First-principles data

crystal	space group	method	lattice parameter a [Å]	b lattice parameter [Å]	c lattice constant [Å]	volumetric mass density [g/cm^3]	average nearest-neighbour interatomic distance [Å]	minimum distance between any two atoms [Å]
LaPtAl	Pnma	PBEsol	7.228	4.499	7.797	9.456	2.705	2.601